Simulation summary

At the DFT-r2SCAN level, MgCr₃VTe₈ in R3m shows a formation energy per atom of -0.50 eV/atom.
According to DFT-PBEsol, LaNi2Sb2 in I4/mmm has a formation energy per atom of -0.69 eV/atom.
At the MACE-MPA-0+D3(BJ) (machine-learned potential) level, LiSeO₄ in P1̄ shows a formation energy per atom of -1.13 eV/atom.
At the DFT-PBEsol level, Ca5MnSe6 in C2/m shows a formation energy per atom of -1.71 eV/atom.